Computed values

Calculations on gaseous Sn(NMe2)4 with PBE0-D3(BJ) yield a Sn-N distance (centre to ligand) of 2.022 Å, an intrinsic atomic orbital charge on the central Sn of 1.48 e and a Bader charge on the central Sn of 2.17 e.
Calculations on the gas-phase ligand exchange Sn(N(CH3)2)4 + AlH3 → SnH(N(CH3)2)3 + AlH2(N(CH3)2) with ωB97X-D3(BJ) yield a Sn-N distance (reacting bond in the first reactant) of 2.01 Å, a Sn-N Mayer bond order (reacting bond in the first reactant) of 0.87, a Hirshfeld charge on the Sn in the first reactant of 0.66 e, a Al-H distance (reacting bond in the second reactant) of 1.59 Å, a Al-H Mayer bond order (reacting bond in the second reactant) of 0.95 and a Hirshfeld charge on the Al in the second reactant of 0.49 e.
With B3LYP-D4/C-PCM, we obtain for the first transition state in the aqueous cleavage of the Sn-N bond of Sn(OH)3-NHSn(OH)3 (a cluster model of the oxidised surface of a nitride of Sn) by HCl (3 further explicit waters, etchant at 1 mol/L, its parts already together, a path on which the metal first binds the new group; at this point: Sn-Cl forms) a Sn-N distance (bond to the leaving group) of 2.139 Å, a magnitude of the imaginary frequency of 62 cm-1, a Sn-Cl distance (forming bond) of 3.350 Å and an angle between the forming bond and the bond to the leaving group of 142 degrees.